Simulation summary

When tetrakis(dimethylamido)hafnium adsorbed on a full inhibitor layer of butanoic acid (bound by nPrCOOH + OH* → C4H7O2* + H2O; 5.0 per nm²) on non-crystalline HfO2 with 6.7 surface OH groups per square nanometer (1.19 nm² surface unit cell) is calculated with transition-state theory on optB88-vdW//r2SCAN+rVV10 (remark: not checked against measurements; one patch of a glass that a learned potential made; with estimated vibrations), the base-10 logarithm of the rate constant for desorption of the intact molecule in s⁻¹ at 150 °C is 8.9, the base-10 logarithm of the rate constant for desorption of the intact molecule in s⁻¹ at 250 °C is 10.9 and the base-10 logarithm of the rate constant for desorption of the intact molecule in s⁻¹ at 350 °C is 12.2.